First-principles data

Task: estimate the SevenNet-l3i5 (machine-learned potential) result for the point defect Vac(Al)^{×} in Ga2AlSb3 [I-4m2] (under -1% of biaxial strain in the (001) plane, 30-atom cell, from the pure elements).
Answer: formation energy E_f 1.1 eV